Simulation summary

| crystal | method | remark | result |
|---|---|---|---|
| a single In adatom on Ru(0001) | RPBE | the same calculation in r2SCAN+rVV10 missed its lab check on barriers | Ea for hopping along the fast-diffusion direction 0.050 eV |
| a single Ru adatom on Mo(110) under 3% of biaxial tension | DFT-PBEsol | not checked against measurements | Ea for hopping along the fast-diffusion direction 0.712 eV |
| single Ru atom adsorbed on the Cu(100) surface at 1/4 ML O coverage | r2SCAN+rVV10 | not checked against measurements; the adatom is metastable, as it's lower once it enters or rearranges the surface; it may sink or react before it hops; a lower route may have been missed; functionals disagree on its spin; the added element's arrangement is assumed | Ea for hopping along the fast-diffusion direction 0.894 eV |
| adsorbed Mo monomer on a pseudomorphic Ta double layer on W(110) | DFT-PBEsol | not checked against measurements; the added element's arrangement is assumed | Ea for hopping along the fast-diffusion direction 0.487 eV |
| single Mo atom adsorbed on the Rh(111) surface at 1/4 ML C coverage | RPBE | not checked against measurements; the added element's arrangement is assumed | Ea for hopping along the fast-diffusion direction 1.506 eV |
| isolated Ru adatom on one Ag layer pseudomorphic with Pt(111) | r2SCAN+rVV10 | not checked against measurements; the slab's magnetism may be an artefact; the added element's arrangement is assumed | Ea for hopping along the fast-diffusion direction 0.052 eV |
| Cr monomer on bare TiN(100) | r2SCAN+rVV10 | this method missed its lab check on barriers; the program warned about an electronic state | Ea for hopping along the fast-diffusion direction 0.272 eV |
| isolated Cu adatom on Ta(110) under 1.5% biaxial tensile strain | r2SCAN+rVV10 | not checked against measurements | Ea for hopping along the fast-diffusion direction 0.331 eV |
| Co/NiSi(010) (single adatom, clean surface, Pnma setting with b shortest) | rev-vdW-DF2 | the same calculation in r2SCAN+rVV10 missed its lab check on barriers; functionals disagree on its spin; the thin slab distorts; the surface is metastable, as it has a lower form | Ea for hopping along the fast-diffusion direction 1.478 eV; activation energy for surface diffusion by hopping, second-lowest-barrier direction 2.414 eV |
| a single Pt adatom on one layer of pseudomorphic Pt on Ir(111) | RPBE | not checked against measurements; the added element's arrangement is assumed | Ea for hopping along the fast-diffusion direction 0.232 eV |
| H_1 on monolayer MoS2 | rev-vdW-DF2 | the same calculation in r2SCAN+rVV10 missed its lab check on barriers | Ea for hopping along the fast-diffusion direction 0.322 eV |
| isolated W adatom on Au(111) | DFT-PBEsol | the same calculation in r2SCAN+rVV10 missed its lab check on barriers; the adatom is metastable, as it's lower once it enters or rearranges the surface | Ea for hopping along the fast-diffusion direction 0.047 eV; E_exch, barrier for swapping with a top-layer atom 0.264 eV |
| O_1 on monolayer WSe2 | HSE06//r2SCAN+rVV10 | the same calculation in r2SCAN+rVV10 missed its lab check on barriers; the saddle lies beneath the surface | Ea for hopping along the fast-diffusion direction 2.486 eV |